r²SCAN ΔSCF on r²SCAN+rVV10 geometries predicts that a surface Cu atom (bonded to 9 Cu, and to Mo of the adsorbate; 0.2 Å below the adsorbate-free surface's top heavy atom) beside intact adsorbed MoCl5 on uncovered (111) face of copper (surface coverage 1.14 nm⁻²) (remark: its lab check passed, but had no case like this; may include a change of magnetic state) has a core-level Cu 2p3/2 binding energy (from the Fermi level, calibrated to one measured line) of 932.85 eV, a core-level Cu 2p3/2 binding-energy shift (relative to the substrate's own line) of 0.05 eV and a final-state (screening) part of the Cu 2p3/2 shift (relative to the substrate's own line) of 0.11 eV.